Computed values

hydrogen interstitial close to the amorphous SiO2/amorphous InGaZnO4 interface, host a-InGaZnO4, depth from interface 2: 6.0 Å, bonded neighbors: 1 O at q = +1, 1 In and 1 Zn at q = -1
functional: hybrid DFT (HSE06)
remark: one site in one model; shallow levels aren't counted
stable charge state q for any EF in the a-InGaZnO4 gap: 1 e